DFT results

RPBE//rev-vdW-DF2 predicts that the surface reaction CCHCO(ads) → CHC(ads) + CO(ads) on CH$_3$C-covered Ir(111) (4.8 CH$_3$C per nm²) (lateral cell area: 1.03 nm²) (remark: not checked against measurements) has a surface reaction energy ΔE, each adsorbate in its own cell of -0.15 eV. r2SCAN+rVV10 gives the reaction [C2H5S]* + MoCl5 → Cl* + [C2H5S]MoCl4 at a full inhibitor layer of ethanethiol (bound by EtSH → C2H5S* + ½ H2; 5.9 per nm²) on bare (110) face of molybdenum (slab cell with a surface area of 1.54 nm²) (remark: not checked against measurements) a reaction energy from the separated reactants to the separated products of -0.04 eV. HSE06-D3(BJ)//r2SCAN+rVV10 gives the reaction N-H* + MoO2(acac)2 → N-MoO2(acac)* + Hacac (MoO2(acac)2 = bis(acetylacetonato)dioxomolybdenum) on AlN(0001) fully covered by NH$_2$ and NH$_3$ in a 3:1 ratio, one per top Al site (slab cell with a surface area of 1.00 nm²) (remark: not checked against measurements; the polar slab has an unscreened field) a reaction energy from the separated reactants to the separated products, with the surface annealed of -0.38 eV. rev-vdW-DF2//r2SCAN+rVV10 gives the etch step (*Ge)SiCl3 → *GeCl + SiCl2(g) (SiCl2 leaving; once the site has reacted with 2 HCl) on (100)-oriented Si$_{0.5}$Ge$_{0.5}$ with a 2×1 surface whose dimer atoms each carry one Cl (at the Si initially coordinated to three Cl (2.03, 2.03, 2.04 Å) and one Ge (2.43 Å), cleavage of its 2.03 and 2.43 Å bonds, 1.22 nm² surface cell) (remark: r2SCAN+rVV10 missed its lab check on desorption; includes the strain of a crowded layer; may include the relief of strain in an etched pit; one random arrangement of the alloy) a reaction energy to separated products of 1.64 eV and an E$_{des}$ of the gaseous product of 0.40 eV.